Task: estimate the r²SCAN+rVV10 result for the reaction Si-O + CH3OH → Si-OCH3 + H-O of one molecule with one Si-O bond in Si42C10O64 model of amorphous silicon oxycarbide containing 9 at.% carbon and no hydrogen (at one 1.68 Å bond picked for a low product, with the attacked Si bonded to 3 O and 1 C, and the leaving O to 2 Si at an angle of 125° to the bond, with the molecule beside it, before it reacts) (remark: the glass is a bond-switching model).
Answer: d(Si–O) between the attacked and leaving atoms 1.77 Å, separation between the Si under attack and the incoming molecule's O 1.97 Å, distance of the transferred hydrogen atom from the molecule's oxygen atom 0.98 Å and separation between the departing oxygen and the hydrogen being transferred 2.40 Å

Task: estimate the r²SCAN+rVV10 result for the reaction Si-O + NH3 → Si-NH2 + H-O of one molecule with one Si-O bond in glassy SiO_x at x = 1.5 (Si44O66 structural model) (at one 1.62 Å bond picked as typical, with the attacked Si bonded to 3 O and 1 Si, and the leaving O to 2 Si at an angle of 150° to the bond, with the molecule beside it, before it reacts) (remark: the glass is a bond-switching model).
Answer: d(Si–O) between the attacked and leaving atoms 1.61 Å, separation between the Si under attack and the incoming molecule's N 3.74 Å, distance of the transferred hydrogen atom from the molecule's nitrogen atom 1.02 Å and separation between the departing oxygen and the hydrogen being transferred 3.05 Å

Task: estimate the r²SCAN+rVV10 result for the reaction Si-O + H2 → Si-H + H-O of one molecule with one Si-O bond in densified amorphous SiO2 (at one 1.65 Å bond picked for a low transition state, with the attacked Si bonded to 4 O, and the leaving O to 2 Si at an angle of 123° to the bond, with the molecule beside it, before it reacts) (remark: the glass is a bond-switching model).
Answer: d(Si–O) between the attacked and leaving atoms 1.65 Å, Si(attacked)–H(attacking, from the molecule) distance 3.54 Å, H···H distance (attacking atom of the molecule to transferred atom) 0.74 Å and separation between the departing oxygen and the hydrogen being transferred 3.13 Å

Q: What does r²SCAN+rVV10 give for the reaction Si-O + HBr → Si-Br + H-O of one molecule with one Si-O bond in glassy SiO_x at x = 1.75 (Si40O70 structural model) (at one 1.65 Å bond picked for a low transition state, with the attacked Si bonded to 3 O and 1 Si, and the leaving O to 2 Si at an angle of 135° to the bond, at the transition state) (remark: the glass is a bond-switching model)?
A: The d(Si–O) between the attacked and leaving atoms is 2.19 Å, the separation between the Si under attack and the incoming molecule's Br is 2.48 Å, the distance of the transferred hydrogen atom from the molecule's bromine atom is 2.23 Å and the separation between the departing oxygen and the hydrogen being transferred is 0.98 Å.